DFT results

InGaS2 (space group P-6m2) | vdW-DF-cx | hole effective mass mh* harmonically averaged over directions 0.321 m0
rhombohedral FeBiO3, (0001) in-plane biaxial strain of +0.75% | DFT-PBEsol | hole effective mass mh* harmonically averaged over directions 3.319 m0 | maximum local spin moment 3.621 μ_B | energy difference ΔE with respect to the unstrained lattice 1.137 meV/atom | mean in-plane stress (negative in compression) 2.272 GPa; vs experiment: unstrained FeBiO3 (R3c): ordered moment = 3.75 μB (for Fe)